Formula & Symmetry & Theory & Volume [Å3/atom] \\
\hline
YIrZn & Cmcm & PBEsol & 18.4 \\